First-principles data

| crystal | system | method | remark | result |
|---|---|---|---|---|
| Ga-substituted Pbca Hf<sub>0.5</sub>Zr<sub>0.5</sub>O<sub>2</sub> (antipolar orthorhombic), Ga/(all cations) = 18.8%, compensating O vacancy site fraction = 4.69% | zero pressure, one Hf<sub>13</sub>Zr<sub>13</sub>Ga<sub>6</sub>O<sub>61</sub> SQS | HSE06 on r2SCAN+rVV10 geometries | not checked against measurements | theoretical band gap E<sub>g</sub> (counting any defect levels) 5.2 eV |
| Ga<sub>2</sub>Se<sub>3</sub> (monolayer, structure type α-In<sub>2</sub>Se<sub>3</sub>) | with -2% biaxial strain applied, after relaxing an initially polar structure, 4-fold metal sites below 6-fold metal sites | r2SCAN+rVV10 | not checked against measurements | theoretical band gap E<sub>g</sub> 1.4 eV |
| w-Al<sub>0.75</sub>Sc<sub>0.25</sub>N:La with La at 16.7% of cation sites | fully relaxed, one Al<sub>28</sub>Sc<sub>12</sub>La<sub>8</sub>N<sub>48</sub> SQS, uniform switching through the layered hexagonal (P6_3/mmc) structure | HSE06 on r2SCAN+rVV10 geometries | - | theoretical band gap E<sub>g</sub> (at the transition state) 2.3 eV |
| perovskite-structured LaLuO<sub>3</sub> | P21/m phase, (001) film, biaxial strain of -1% | HSE06 on r2SCAN+rVV10 geometries | not checked against measurements; 4f levels left out | theoretical band gap E<sub>g</sub> 6.6 eV |
| polar orthorhombic (Pca21) Hf0.5Zr0.5O2 with Y on 3.12% of the cation sites and Ta on 3.12% of the cation sites | stress-free, one quasi-random Hf15Zr15YTaO64 cell, lowest unconstrained path found for polarization reversal in 32 formula units | HSE06 on r2SCAN+rVV10 geometries | - | theoretical band gap E<sub>g</sub> (at the transition state) 5.6 eV |
| polar o-HfO<sub>2</sub> with 18.8% of the cations replaced by Er and 4.69% of the O sites left vacant as compensation | zero pressure, one Hf<sub>26</sub>Er<sub>6</sub>O<sub>61</sub> SQS | r2SCAN+rVV10 | not checked against measurements; the polar phase is strongly distorted; 4f levels left out | theoretical band gap E<sub>g</sub> (counting any defect levels) 4.4 eV |
| monoclinic (P21/c) HfO2 with Zr on 75% of the cation sites | stress-free, one quasi-random Zr24Hf8O64 cell | HSE06 on r2SCAN+rVV10 geometries | - | theoretical band gap E<sub>g</sub> (counting any defect levels) 5.3 eV |
| tetragonal (P42/nmc) ZrO2 with N on 3.12% of the anion sites and H on 3.12% of the anion sites | stress-free, Zr32O60N2H2 cell | PBEsol | not checked against measurements | theoretical band gap E<sub>g</sub> (counting any defect levels) 3.4 eV |
| RP Sr<sub>3</sub>Ti<sub>2</sub>O<sub>7</sub> | (001) film clamped to the lattice of LaNiO3, space group Ccce | PBEsol | not checked against measurements | theoretical band gap E<sub>g</sub> 2.2 eV |
| titanium-doped HfO<sub>2</sub>, monoclinic P21/c polymorph, 6.25% cation-site doping | lattice-matched to the polar phase's (001) plane under +2% biaxial strain, own minimum-energy orientation, cation disorder from a single Hf<sub>30</sub>Ti<sub>2</sub>O<sub>64</sub> SQS | HSE06 on r2SCAN+rVV10 geometries | not checked against measurements | theoretical band gap E<sub>g</sub> (counting any defect levels) 4.6 eV |
| titanium-doped Hf<sub>0.5</sub>Zr<sub>0.5</sub>O<sub>2</sub>, monoclinic P21/c polymorph, 18.8% cation-site doping | zero pressure, one Hf<sub>13</sub>Zr<sub>13</sub>Ti<sub>6</sub>O<sub>64</sub> SQS | HSE06 | not checked against measurements | theoretical band gap E<sub>g</sub> (counting any defect levels) 4.7 eV |
| tetragonal (P42/nmc) HfO2 with Ba on 3.12% of the cation sites and compensating vacancies on 1.56% of the O sites | clamped to the polar phase's (111) plane at 0% biaxial strain, in its own lowest orientation, one quasi-random Hf31BaO63 cell | PBEsol | not checked against measurements; the tetragonal cell is distorted, and is tetragonal only on average | theoretical band gap E<sub>g</sub> (counting any defect levels) 4.2 eV |
| Hf<sub>0.5</sub>Zr<sub>0.5</sub>O<sub>2</sub>:Sc (12.5 cat%) in the monoclinic P21/c phase with compensating V_O on 3.12% of sites | zero pressure, one Hf<sub>14</sub>Zr<sub>14</sub>Sc<sub>4</sub>O<sub>62</sub> SQS | HSE06 on r2SCAN+rVV10 geometries | not checked against measurements | theoretical band gap E<sub>g</sub> (counting any defect levels) 5.0 eV |
| ZrO<sub>2</sub>:Ba (3.12 cat%) in the monoclinic P21/c phase with compensating V_O on 1.56% of sites | zero pressure, one Zr<sub>31</sub>BaO<sub>63</sub> SQS | HSE06 | not checked against measurements | theoretical band gap E<sub>g</sub> (counting any defect levels) 5.3 eV |
| polar o-HfO<sub>2</sub> with 3.12% of the cations replaced by Ca and 1.56% of the O sites left vacant as compensation | (111) film, biaxial strain ε = +1%, one quasi-random cation arrangement in a Hf<sub>31</sub>CaO<sub>63</sub> cell | HSE06 on r2SCAN+rVV10 geometries | not checked against measurements | theoretical band gap E<sub>g</sub> (counting any defect levels) 5.2 eV |
| sphalerite-type AlN with Yb occupying 8.33% of the cation sublattice | zero pressure, one Al<sub>44</sub>Yb<sub>4</sub>N<sub>48</sub> SQS | HSE06 on r2SCAN+rVV10 geometries | this method missed its lab check; 4f levels left out | theoretical band gap E<sub>g</sub> (counting any defect levels) 4.3 eV |